DFT results

Compound & System & Method & Remark & ΔBE(Zn 2p3/2) vs. the substrate peak [eV] \\
\hline
fluorinated wurtzite ZnO(0001), with 5.6 bridging F per nm² & surface Zn atom (bonded to 3 O and F; 1.2 Å below the adsorbate-free surface's top heavy atom; one of 4 alike) beside reacted acetic acid (split into C2H3O2 (on Zn) and H (on F)), 0.92 nm⁻² coverage & HSE06 ΔSCF on r2SCAN+rVV10 geometries & its lab check passed, but had no case like this; the slab has an unscreened polarization field; the slab's own field lowers the top's lines by roughly 0.2 eV against the substrate's; other products may be lower & 0.54 \\